DFT results

According to r2SCAN meta-GGA, LiInSeS [Pmc2_1] has a modulus of rigidity (G) of 16 GPa and a Young's modulus of 41 GPa.
According to r2SCAN meta-GGA, VNi3 [P2_1/m] has a modulus of rigidity (G) of 101 GPa and a Young's modulus of 265 GPa.
According to r2SCAN meta-GGA, ScHf6Pt7Ge7 [R3] has a modulus of rigidity (G) of 50 GPa and a Young's modulus of 136 GPa.
At the r2SCAN meta-GGA level, Nb2PtTe4 [C2/m] shows a modulus of rigidity (G) of 29 GPa and a Young's modulus of 77 GPa.